Computed values

Compound & Space group & Case & Method & Remark & Result \\
\hline
Li$_4$Lu$_7$HfTa$_4$O$_{23}$N & P1 & - & r²SCAN & - & bulk modulus 146 GPa \\
Fe$_2$TiGa & Fm$\bar{3}$m & - & r²SCAN & - & energy of formation -0.2 eV/atom \\
MnPd$_5$As & P4/mmm & - & r²SCAN & - & bulk modulus 160 GPa \\
Al2RhSe5 & Pm & - & r2SCAN+rVV10 & - & net moment 0.0 μB/atom \\
ScVMoO7 & P-1 & - & r2SCAN+rVV10 & - & calculated least direct gap 3.05 eV \\
SmScS$_2$ & R$\bar{3}$m & - & r²SCAN & 4f moments left out & net moment 0.0 μB/atom \\
Fe$_2$PdAs$_2$ & I4/mmm & - & r²SCAN & - & density 8.11 g/cm³; energy above competing phases 334 meV/atom; cohesive energy 3.71 eV/atom; states at Fermi level 0.30 per eV per atom \\
Na$_2$OsF$_7$ & P2$_1$/c & - & r²SCAN & - & density 4.03 g/cm³; energy above competing phases 45 meV/atom; cohesive energy 4.07 eV/atom \\
Ba2MgIrO6 & R-3m & (02-27) surface & r²SCAN & may be polar & surface energy 1.1 J/m2 \\
Mn$_2$Al$_2$O$_7$ & P$\bar{1}$ & - & r²SCAN & - & bulk modulus 234 GPa \\
BaMo$_2$Te$_4$ & P$\bar{1}$ & - & r²SCAN & - & volume 29 Å³/atom \\
Mn2HfSe4 & P-3m1 & - & r2SCAN+rVV10 & - & calculated band gap 1.0 eV \\